Compound & Symmetry & Case & experimental value & Theory & Remark & Result \\
\hline
AlInZr$_{2}$ & P4/mmm & +1% (100) biaxial strain, out-of-plane dimension fixed & - & DFT-LDA & - & density of states within about 0.2 eV of the Fermi level 0.725 states/eV per atom; mean Fermi velocity 3.905 10⁵ m/s; energy relative to the unstrained cell 3.165 meV/atom; mean in-plane stress, positive in tension 2.532 GPa \\
Mo$_{2}$N & P6$_{3}$/mmc & - & Mo2N (phase not stated): density 9.46 g/cm³ & DFT (r2SCAN) & - & lattice constant a 2.856 Å; lattice constant c 10.21 Å; density 9.485 g/cm³; mean distance to the nearest neighbour 2.164 Å \\
Al$_{2}$BaS$_{2}$Se$_{2}$ & Cccm & - & - & DFT (r2SCAN) & - & lattice constant a 6.086 Å; lattice constant b 11.28 Å; lattice constant c 11.26 Å; density 3.551 g/cm³; mean distance to the nearest neighbour 2.451 Å \\
ZnAgTi$_{2}$ & I4/mmm & - & - & WC & - & calculated band gap 0.0 eV \\
Sn$_{6}$S$_{3}$SeTe$_{2}$ & C2/m & - & - & DFT-LDA & - & calculated band gap 0.0 eV \\
ScBa$_{2}$O$_{4}$ & I4/mmm & - & - & DFT (PBEsol) & doubtful & resistivity at 300 K 70 μΩ cm \\
Cs$_{2}$TeCl$_{4}$I$_{2}$ & I4/m & - & - & LAK & - & mean electron mass 0.40 electron masses \\
RbSiH$_{2}$ & C2 & under biaxial strain of -1% in the (100) plane & - & HSE03 & - & calculated smallest direct gap 2.832 eV \\
YMgTlCl$_{6}$ & P312 & - & - & hybrid DFT (HSE06) & without LO-TO splitting & top optical phonon 286 cm⁻¹ \\
BeCaAsH & P3m1 & - & - & DFT (r2SCAN) & - & volume 15 Å³ per atom \\
Ca2In3GaTe8 & Pm & - & - & evGW0@r2SCAN & - & calculated band gap 1.7 eV \\
Ga3PSb2 & P3m1 & - & - & DFT-LDA & - & volume 25 Å³ per atom \\